β-Si3N4(0001) surface with 6.0 OH and 6.0 NH groups per nm², surface N atom (bonded to 2 H and 2 Si; donating 2 H bonds to O; 1.3 Å below the adsorbate-free surface's top heavy atom) beside intact adsorbed Si2Cl6, coverage 0.67 per nm²; r2SCAN ΔSCF on r2SCAN+rVV10 geometries (remark: its lab check passed, but had no case like this; the surface is metastable, as it has a lower form; partly dissociated, with a bond stretched by over 18%; a bond of the surface opens); core-level N 1s binding energy (from the vacuum level of the adsorbate-free surface, calibrated to one measured line): 405.86 eV; core-level N 1s binding-energy shift (relative to the substrate's own line): 3.03 eV; initial-state part of the N 1s shift (relative to the substrate's own line): 2.39 eV; final-state (screening) part of the N 1s shift (relative to the substrate's own line): 0.64 eV
InF3(01-12), ligand transfer F* + AlCl(CH3)2 → Cl* + AlF(CH3)2, which hands Cl to a top In atom (originally bonded to 6 F; already with 2 Cl in place of as many F), 1.17 nm² cell; r2SCAN+rVV10 (remark: not checked against measurements; the ligand ends on another atom); reaction energy (from the separated reactants to the separated products): -0.23 eV
decomposition of surface-bound SiH3OC(CH3)(CHC(CH3)(O)) to adsorbed acetylacetonate and adsorbed SiH3 on platinum (111), acac: acetylacetonate; RPBE//rev-vdW-DF2 (remark: not checked against measurements; a lower, chelated state may have been missed); reaction energy (each species adsorbed separately): -0.42 eV
pristine C54 TiSi2(001), surface Si atom (bonded to 2 Si and 4 Ti, and to Ti of the adsorbate; 0.1 Å below the adsorbate-free surface's top heavy atom) beside reacted TiCp(NMe2)3 (split into C6H18N3Ti (on Si and Ti) and C5H5 (on Ti)), coverage 0.64 per nm²; PBEsol ΔSCF on r2SCAN+rVV10 geometries (remark: its lab check passed, but had no case like this; the thin slab distorts; the surface is metastable, as it has a lower form; other products may be lower); core-level Si 2p3/2 binding energy (from the Fermi level, calibrated to one measured line): 99.05 eV; core-level Si 2p3/2 binding-energy shift (relative to the substrate's own line): -0.10 eV